DFT results

With r2SCAN+rVV10, we obtain for Ge(100)-(2×1), with one Cl on each dimer atom, after replacing 0.8 Cl per nm² by F (1.28 nm² cell) (remark: from a provisional projection) a mean F-Ge ICOHP for added F bonded to 1 Ge of -7.03 eV and an ICOBI-derived mean bond order of F–Ge bonds formed by added F having 1 Ge in the first coordination shell of 0.69.